a free-standing (110) film of 8 cation layers cut from monoclinic (P21/c) Hf0.5Zr0.5O2, Hf and Zr in alternate planes, with 4 H2O taken up on each face per 38 Å² cell by r2SCAN+rVV10 (remark: not checked against measurements; some molecules are loosely bound and turn easily; sensitive to the arrangement of H; the k-mesh can miss a band edge) → electron affinity (from the bulk band edge, face with the higher vacuum level) 2.46 eV, electron affinity (from the bulk band edge, face with the lower vacuum level) 2.35 eV
Pca2_1 HfO2 (111) slab in vacuum (2 cation layers), P along c, 1 F⁻ adsorbed on the P+ surface and 1 F substituting for O on the P− surface per 45 Å² by r2SCAN+rVV10 (remark: not checked against measurements; the k-mesh can miss a band edge) → electron affinity (from the bulk band edge, polarization's positive face) 2.97 eV, electron affinity (from the bulk band edge, polarization's negative face) 2.34 eV
Pca2_1 ZrO2 (101) slab in vacuum (12 cation layers), P ∥ c, OH⁻(ads) on the P+ face and H⁺(ads) on the P− face, 1 of each per 37 Å² cell by r2SCAN+rVV10 (remark: not checked against measurements; sensitive to the arrangement of H; the k-mesh can miss a band edge) → electron affinity (from the bulk band edge, polarization's positive face) 1.85 eV, electron affinity (from the bulk band edge, polarization's negative face) 1.63 eV